## amorphous InGaZnO4, O atom (bonded to 1 In and 2 Ga; 3.85 Å from the defect) at interstitial H (charge -1; as H on metal; nearest metals Zn at 1.6 Å, In at 2.1 Å, Zn at 2.8 Å, In at 3.0 Å and Ga at 3.3 Å)
DFT-r2SCAN results
remark: such values missed their lab check; a learned potential made the glass; usually not the lowest form at this charge
quadrupole coupling C_Q of ¹⁷O: 4.98 MHz
field-gradient asymmetry η: 0.68